Q: What does HSE06 on r2SCAN geometries give for an O atom (neighbours Ga at 1.82 Å (which has 4 O), Ga at 1.86 Å (4 O), Ga at 2.13 Å (5 O); 3.87 Å from the defect) at an O vacancy holding one H (charge -1; as H on metal; the missing O was bonded to 3 Ga; nearest metals Ga at 1.7 Å, Ga at 1.9 Å, Ga at 2.1 Å, Ga at 3.1 Å and Ga at 3.3 Å) in am-Ga2O3 (remark: such values missed their lab check; a learned potential made the glass; metals trap two of the electrons; includes a lasting rearrangement of the glass)?
A: The electric quadrupole coupling constant C_Q of the O-17 nucleus is 4.21 MHz and the EFG asymmetry parameter η is 0.83.